Simulation summary

At the LAK level, C-for-O substitution in the amorphous Al2O3 layer of an Ru(0001)-electrode stack (in amorphous Al2O3, 8.7 Å from the outermost electrode layer at interface 1, site with 3 Al nearest neighbours, areal density 10.5×10¹³ cm⁻²) (remark: one site in one model; the defect moves or rebonds away from this site; includes another atom's leaving its site; includes a wider rearrangement of the stack; not checked against measurements) shows a formation energy at the electrode Fermi level, referenced to graphite and molecular O2 of 7.37 eV.
At the PBEsol on HSE06 geometries level, Tc_Al in wurtzite aluminum nitride (space group P63mc, hexagonal) (charge +1, spin 1/2, about Cs symmetry, nucleus: N with 3 Al at 1.90 to 1.92 Å and 1 Tc at 1.96 Å, 1.96 Å from the atom with the most spin, mean of 2 alike) shows an isotropic hyperfine parameter A_iso of ¹⁴N of -1.43 MHz, an axial part b of the ¹⁴N hyperfine interaction (A∥ = a_iso + 2b) of 1.93 MHz, a quadrupolar coupling constant CQ for nitrogen-14 of -1.28 MHz and a net spin within the atom's Voronoi cell of 0.031 electrons.
According to r²SCAN on HSE06 geometries, a nearest-neighbor Ga_Si–Ga_Si pair in 4H-silicon carbide (space group P63mc, hexagonal) (4H polytype, charge -1, spin 1/2, on the hexagonal site of Si and the hexagonal site of Si, about Cs symmetry, nucleus: C with 4 Si at 1.88 to 1.89 Å, 6.15 Å from the atom with the most spin, mean of 2 alike) has a net spin within the atom's Voronoi cell of 0.024 electrons.
At the HSE06 level, a near-interface Ga dangling bond with three N back-bonds at SiO2 on both polar faces of GaN (0.7 Å into the GaN from interface 1, the Ga face, (0001), of GaN against SiO2, total charge 0, reaction: among the atoms of Ga-H + H′2, a step that breaks Ga-O, Ga-H and H-H and forms Ga-H and H-H) (remark: one path at one site in one model; a more direct path may be much lower; not checked against measurements) shows an ETS − [E(neutral passivated site) + E(H2, gas)] of 0.93 eV.
According to B3LYP-D4/C-PCM, the second transition state in the aqueous cleavage of the Si-O bond of Si(CF3)(OH)2-OSiH3 (a cluster model of a low-k film or a silane's monolayer) by water (3 further explicit waters, in pure water, associative path; at this point: H transfer) has a Si-O bond distance (bond to the leaving group) of 1.662 Å and a magnitude of the imaginary frequency ν‡ of 441 cm^-1.
At the harmonic transition-state theory on r²SCAN+rVV10//rev-vdW-DF2 level, the reaction CH3CH(CH3)OH* → CH3CH(CH2)OH* + H* on Rh(111) precovered with 1.9 (MeCp) per nm² (1.57 nm² cell) (remark: the same calculation in rev-vdW-DF2 missed its lab check on clean surfaces' barriers; any barrier to entering the layer is left out; the slab's lower magnetic state isn't used; may be too fast, as any rise to the separated fragments isn't counted) shows a log10(reaction probability per collision from the gas) at 300 °C, site blocking by the layer ignored of -1.5.
According to RPBE//rev-vdW-DF2, O2* dissociation to 2 O* on Ru(10-15) + 1.2 dmpd/nm² (1.69 nm² cell, dmpd: 2,4-dimethylpentadienyl) has a reverse reaction barrier with respect to separately adsorbed products of 3.43 eV.
According to rev-vdW-DF2, solid Cr(C7H5F3)(CO)3 (C7H5F3 has SMILES FC(F)(F)c1ccccc1) (molecular crystal, SG P21/c, 4 f.u./primitive cell) (remark: this method missed its lab check on differences between like compounds; a free molecule wasn't fully relaxed; this functional's sublimation energies depend on the pseudopotentials) has an electronic sublimation energy (no vibrational corrections) of 101.2 kJ/mol, a heat of sublimation at 298 K of 95.1 kJ/mol, an E_coh (relative to isolated molecules at the in-crystal geometry) of 105.5 kJ/mol and a single-molecule energy change on optimisation in vacuo from the solid-state geometry of -4.2 kJ/mol.
According to DD-PBE0 on HSE06 geometries, a nearest-neighbor Al_Y–Al_Y pair in cubic yttria (charge +1, spin 1/2, on the Y site with 6 O at a mean 2.28 Å and the Y site with 6 O at a mean 2.28 Å, about C1 symmetry, nucleus: Al with 5 O at 1.85 to 1.97 Å, part of the defect, 1.97 Å from the atom with the most spin) (remark: a lower, rearranged state exists) has a ²⁷Al nuclear quadrupole coupling constant (NQCC) of 3.22 MHz and a net spin within the atom's Voronoi cell of -0.010 electrons.
At the r²SCAN ΔSCF on r²SCAN+rVV10 geometries level, a surface O atom (bonded to 2 La, and to Si of the adsorbate; 0.1 Å above the adsorbate-free surface's top heavy atom) beside reacted SiCl4 (split into Cl3Si (on O) and Cl (on La)) on hydroxylated h-La2O3(0001) with 10.0 OH nm⁻² (adsorbed at a surface density of 0.83 × 10¹⁴ per cm²) (remark: its lab check passed, but had no case like this; one of several forms of this termination; the surface is metastable, as it has a lower form; the substrate's O line converged slowly; other products may be lower) shows an initial-state contribution to the O 1s core-level shift relative to the substrate peak of 1.12 eV.
At the r2SCAN level, Ga solute in divanadium nitride (space group P-31m, trigonal) (rich limits from the elemental reference phases or the onset of spontaneous vacancy formation, neglecting secondary compound phases) (remark: this method missed its lab check) shows an activation energy for V-vacancy-mediated diffusion at equilibrium under V-rich conditions, referenced to the most stable site of 5.15 eV and an equilibrium activation energy Q for diffusion via V vacancies in the N-rich limit, measured from its lowest-energy site of 3.51 eV.
At the r²SCAN on r²SCAN+rVV10 geometries level, a surface F atom (bonded to Hf, and to Zr of the adsorbate; 0.8 Å below the adsorbate-free surface's top heavy atom; one of 2 alike) beside intact adsorbed ZrCl4 on amorphous HfO2 with 6.7 F atoms/nm² (adsorbed at a surface density of 0.84 × 10¹⁴ per cm²) (remark: one small patch, and a learned potential made the glass; the surface is metastable, as it has a lower form; a bond of the surface opens) shows a F Bader charge (ground state) of -0.74 e and a Q_Bader of F (final state, incl. core-hole charge) of -0.01 e.
According to r2SCAN, a Ga atom (bonded to 4 O; 3.73 Å from the defect) at an O vacancy holding one H (charge +1; as H on metal; the missing O was bonded to 1 In, 1 Ga and 2 Zn; nearest metals Ga at 1.9 Å, Zn at 2.3 Å, In at 2.5 Å, Zn at 2.6 Å and Ga at 3.2 Å) in amorphous In-Ga-Zn oxide (In:Ga:Zn = 3:2:1) (remark: such values missed their lab check; a learned potential made the glass; includes a lasting rearrangement of the glass) has a gallium-71 quadrupolar coupling C_Q of -22.2 MHz and an EFG asymmetry parameter η of 0.41.
According to r²SCAN with semicore states, an In atom (bonded to 5 O at 2.01 to 2.27 Å) in amorphous In-Ga-Zn oxide (In:Ga:Zn = 3:1:1) (defect-free, quenched sample 7) (remark: such values missed their lab check, which had only other elements; a learned potential made the glass) has a nuclear quadrupole interaction constant C_Q(¹¹⁵In) of -248 MHz.
At the LDA + Kubo-Greenwood on PBEsol geometries level, amorphous Ru36Al24C40 (melt-quenched, atoms at rest) (remark: the same calculation in r2SCAN missed its lab check on glasses; the true value may be far higher, owing to localization; some light atoms bonded to each other; not fully relaxed; a learned potential made the glass) shows a ρ_res of 367 μΩ·cm.
At the r²SCAN on HSE06 geometries level, Hf on Al's site next to N on O's site in θ-Al2O3 (space group C2/m) (charge -1, spin 1/2, on the Al site with 6 O at a mean 1.93 Å and the O site with 4 Al at a mean 1.93 Å, about Cs symmetry, nucleus: O with 2 Al at 1.75 to 1.80 Å and 1 Hf at 2.04 Å, 2.04 Å from the atom with the most spin, mean of 2 alike) shows a ¹⁷O NQCC of -1.50 MHz and a net spin within the atom's Voronoi cell of 0.077 electrons.
According to optB88-vdW//rev-vdW-DF2, the reaction CH2NH2* → CH2NH* + H* on Al/Cu-terminated θ-CuAl2(101) (remark: not checked against measurements) has a reaction energy with each species adsorbed separately of -0.09 eV.
According to TASK, interstitial H near the Ge(110)/GeO2 interface (site in a-GeO2 at 1.3 Å from interface no. 2, coordinated by 1 O in the +1 state and by 1 O in the -1 state) (remark: one site in one model; shallow levels aren't counted; its rebonding leaves an atom further out short of a bond; the H stays a proton, with its electrons on the stack's own atoms; its depth differs with its charge) has a thermodynamically stable charge state with the Fermi level at the Ge valence band maximum of 1 e and a thermodynamically stable charge state for EF at the Ge CBM of -1 e.
At the binary-encounter-Bethe (BEB) theory on G0W0 levels//ωB97X-D3(BJ) level, gaseous Rh(MeCp)2 (name: bis(methylcyclopentadienyl)rhodium) (remark: not checked against measurements) shows a σ_max (total electron-impact ionization) of 39.1 Å² and an electron energy at which the ionization cross section peaks of 70 eV.
At the PBEsol at r²SCAN's lattice level, a nearest-neighbor H_i–H_i pair in rhombohedral perovskite LAO (charge +2, Ci symmetry, local vibrational mode: the 3rd highest of 5, shared by the defect's H and H) shows a harmonic frequency of 1153 cm^-1.
At the r2SCAN level, Sc_Ti in tetragonal STO (space group I4/mcm, tetragonal) (net charge -1 e) (remark: such values missed their lab check) shows an initial-state O 1s BE shift vs. the perfect crystal (avg. of 3 atoms, 2.0 Å from defect center) of -0.22 eV and an initial-state O 1s BE shift vs. the perfect crystal (avg. of 3 atoms, 2.1 Å from defect center) of -0.19 eV.
According to a mean-field microkinetic model on r²SCAN+rVV10//rev-vdW-DF2 (worse than guessing on published processes), thermal ALD of TiSi2 on Si-terminated C49-TiSi2(021) (axes a < c < b) from TiCpCl3, then SiH4, then H2 (doses: 10 Pa for 2 s then 100 Pa for 10 s then 100 Pa for 10 s, with 5 s purges) (remark: this model missed its lab check; the model has no sink for the precursor's carbon, so any that stays limits growth; some by-products' volatility is assumed; no growth of TiSi2, with solid SiC favoured; that may be false, as this functional puts deposition too far uphill) has a net growth per cycle (GPC) of Si at 100 °C of 0.00 atoms/nm², a net growth per cycle (GPC) of Ti at 100 °C of 0.00 atoms/nm², a net growth per cycle (GPC) of Si at 200 °C of 0.00 atoms/nm², a net growth per cycle (GPC) of Ti at 200 °C of 0.00 atoms/nm², a net growth per cycle (GPC) of Si at 300 °C of 0.00 atoms/nm² and a net growth per cycle (GPC) of Ti at 300 °C of 0.00 atoms/nm².
According to PBE0-D3(BJ)//ωB97X-D3(BJ), the product-side complex in the gas-phase protolytic ligand exchange ZrHF3 + H2 → ZrH2F2 + HF (multiplicity = 1) (remark: not checked against measurements) has an enthalpy relative to the separated reactants at 298 K of 183.7 kJ/mol.
According to rev-vdW-DF2, an ordered monolayer of the thiol C10H5F17S (R-SH → RS* + H*, R = 1H,1H,2H,2H-perfluorodecyl, H* on a surface anion) on adsorbate-free GaN(10-10) (surface density 2.43 molecules per nm², 2 in each cell) (remark: this kind of calculation missed its lab check; such tilts were far too large) has a mean θ_tilt (tail axis to surface normal) of 53.5 degrees.